Simulation summary

KYSi (#129) was studied in HSE06, where its computed band gap E_g equals 1.07 eV.
Lu(SeO3)F (#11) was studied in HSE06, where its total magnetic moment per atom equals 0.00 Bohr magnetons per atom.
Within r²SCAN, from the optical spectrum, ZrMoTc2 (#225) is found to have an intraband plasma energy ħω_p of 4.10 eV.
Li2MnZr2Br12 (P-31m) was studied in r²SCAN+rVV10, where its mass density equals 4.20 g/cc, its energy relative to the most stable decomposition products equals 37 meV per atom and its cohesive energy (E_coh) equals 3.67 eV per atom.
Within r²SCAN, KB5C (#26) is found to have a mass density of 2.49 g/cc and a cohesive energy (E_coh) of 5.81 eV per atom.
KLu2Au3 (#123) was studied in GGA-PBEsol, where its ρ(300 K) for 8 nm × 8 nm wire equals 35.9 μΩ·cm.
Within evGW0 from r²SCAN, GeTe (P63mc) is found to have an evGW0 direct band gap of 2.19 eV.
lanthanum trialuminide (#221) was studied in GGA-PBEsol, where its electron-phonon-coupling-weighted log-average phonon energy equals 16.7 meV, its clean-limit London penetration depth equals 43 nm, its ξ_clean equals 1192 nm and its λ⟨ω²⟩ equals 167 meV².